At the r2SCAN meta-GGA level, Ba2PaO3N [Immm] shows an energy separation ΔE to the next valence band of 1.23 eV. According to r²SCAN+rVV10 shifted to the HSE06 gap, C2H6TeSBr4 [P-1] has a refractive index at 25° from [001] at a wavelength of 589 nm of 2.41, a principal refractive index at 589 nm (13° from b) of 2.53 and a n (λ = 589 nm, E at 17° to a) of 2.54. At the r2SCAN meta-GGA level, Ca3Au4Zn2 [C2/m] shows an unscreened plasma energy of the conduction electrons of 4.93 eV, a minimum unscreened plasma energy over polarizations of 3.95 eV, an energy of the lowest-lying plasmon of 10.96 eV, a localized surface plasmon resonance quality factor −ε1/ε2 at 633 nm of 0.64, a solar absorptance of an opaque sample of 33 % and a daylight transmission at 10 nm thickness of 36 %. At the r²SCAN+rVV10 level, Tl2PuSnSe4 [P2/m] shows a plasma energy of 0.70 eV, a square root of the mean-square Fermi velocity of 1.23 ×10⁵ m/s, an electrical resistivity times electron MFP of 177 ×10⁻¹⁶ Ω m², a minimum plasma frequency of 0.48 eV, a Drude plasma energy (maximum over directions) of 0.80 eV and a ρλ product along the best axis of 151 ×10⁻¹⁶ Ω m².